First-principles data

Q: What does HSE06 hybrid DFT give for a (110)-oriented surface of TiPtAu in I4mm (4.7 Å film)?
A: The density of states within about 0.2 eV of the Fermi level is 0.471 states/eV per atom.

Task: estimate the r2SCAN meta-GGA result for Ca₄Nb₄Sn₃Ge in Amm2.
Answer: density 5.488 g/cm³, mean distance to the nearest neighbour 2.920 Å, lattice constant a 5.894 Å, lattice constant b 5.892 Å, lattice constant c 16.74 Å and mean distance from Ge to its 9 nearest neighbours 2.990 Å

Q: What does HSE06+D3 give for a 2D sheet of In₂TeS in R3m (2 layers) (remark: doubtful)?
A: The electron affinity is 4.9 eV.

Task: estimate the DFT (PBEsol) result for Ta₁₄MoW in Cmmm.
Answer: calculated band gap 0.0 eV

Task: estimate the HSE06 hybrid DFT result for La₃Pd₃Ge in Imm2.
Answer: density of states within about 0.2 eV of the Fermi level 0.454 states/eV per atom

Task: estimate the DFT (PBEsol) result for Ni substituting for Zn in Hf3ZnO in Cmcm (1 in 6).
Answer: density of states within about 0.4 eV of the Fermi level 0.640 states/eV per atom

Q: What does HSE06+D3 give for HfSn₂Se₆ in P3̄1m?
A: The calculated smallest direct gap is 1.269 eV.

Q: What does r2SCAN meta-GGA give for a neutral Sr monovacancy in SrRu₂GeAs in I4mm (25-atom cell)?
A: The density of states within about 0.4 eV of the Fermi level is 0.515 states/eV per atom.

Q: What does mBEEF give for a (100)-oriented surface of Y₂RhNiAl in Imm2 (6.2 Å film)?
A: The work function is 3.4 eV.

Task: estimate the HSE03 result for a (001)-oriented surface of YIrGa in Pnma (11.5 Å film).
Answer: density of states within about 0.2 eV of the Fermi level 0.565 states/eV per atom

Task: estimate the rVV10 result for an Er atom occupying a W lattice site in 2H-WS₂ in P6₃/mmc (1 in 8).
Answer: lattice constant a 3.287 Å, lattice constant c 12.36 Å, mean distance from the doped site to its 6 nearest neighbours 2.593 Å and change in volume per atom 3.658 %

Task: estimate the optPBE-vdW result for a neutral Ir antisite on the Zr site in Zr₃IrGa₅ in P31m (27-atom cell).
Answer: density of states within about 0.4 eV of the Fermi level 0.452 states/eV per atom

Task: estimate the r²SCAN+D3(BJ) result for Ga₃Al₄PAs₆ in Cm.
Answer: calculated widest gap near the Fermi level 1.764 eV and calculated gap between filled and empty levels 1.764 eV

Q: What does HSEsol give for a (001)-oriented surface of HfB in Cmcm (11.2 Å film)?
A: The calculated band gap is 0.0 eV.
Experiment gives bulk HfB (phase not stated) a band gap of 0 eV (a metal, no gap).

Q: What does MACE-MPA-0 (machine-learned potential) give for Fe4Co in P-3m1?
A: The volume is 12 Å³ per atom.

Task: estimate the HISS result for Pt₆PdNi₈ in C2/m (remark: doubtful: the cells may be in different spin or electronic states, so their differences needn't come from the stated change).
Answer: density of states within about 0.4 eV of the Fermi level 0.338 states/eV per atom, spin polarisation near the Fermi level -25.62 % and largest spin moment on one atom 1.411 μB

Q: What does DD-r²SCANH give for Ba3Fe3Si2TaO14 in P321 (remark: not the ground state)?
A: The calculated widest gap near the Fermi level is 4.974 eV, the calculated gap between filled and empty levels is 4.974 eV and the largest spin moment on one atom is 4.065 μB.

Q: What does HSE06 hybrid DFT give for the (001) surface of InGaTe3 in P21/c (11.0 Å film)?
A: The mean distance to the nearest neighbour is 2.620 Å, the distance between the film's outermost nuclei is 10.05 Å and the shortest distance between two atoms is 2.508 Å.

Task: estimate the r²SCANh result for Bi6S11I in P1 (middle pair).
Answer: calculated widest gap near the Fermi level 1.851 eV and calculated gap between filled and empty levels 1.851 eV

Q: What does r2SCAN meta-GGA give for a Nb atom occupying a Ti lattice site in Ti₃Ag₃S₈ in R3̄m (1 in 6)?
A: The substitution energy is 0.9 eV.

Q: What does WC give for a thin (100)-oriented layer of Sc₅SiSe₄ (about 9 Å thick ({310} on the underlying cubic axes))?
A: The work function is 2.9 eV.

Task: estimate the HSE06 hybrid DFT result for a neutral Ga monovacancy (site 1 of 5) in InGa₅P₄As₂ in Pm (24-atom cell).
Answer: calculated widest gap near the Fermi level 1.371 eV and calculated gap between filled and empty levels 0.000 eV

Q: What does DFT (PBEsol) give for the (11-20) surface of SrIrZnSn in R3m (8.8 Å film)?
A: The calculated band gap is 0.0 eV.

Q: What does r²SCAN+D3(BJ) give for a neutral S self-interstitial in BSF in Amm2 (24-atom cell, from the pure elements)?
A: The formation energy is 1.0 eV.